Simulation summary

crystal  space group  functional  net moment [μB/atom]
Na2Ba3PaS6  C2/m  r2SCAN+rVV10  0.08
Ni(O2)Cl  P-1  r2SCAN+U+rVV10  0.25
Cr2Se6TeTl2  #12  r2SCAN+rVV10  0.55
BiNiO4  I41md  r2SCAN+U  0.17
FeSe4V  #11  r2SCAN+rVV10  0.00
Au2TiSn  P4/mmm  DFT (r2SCAN)  0.00
NbNiPd6  #69  DFT (r2SCAN)  0.00
Br8Cu2HfK  #2  r2SCAN+U+rVV10  0.00
Ba6MgPd  #38  DFT (r2SCAN)  0.03
Fe3Ir2Pt  #123  DFT (r2SCAN)  0.00
Ge2IrU  #71  DFT (r2SCAN)  0.00
Co2Zn  #63  DFT (r2SCAN)  0.00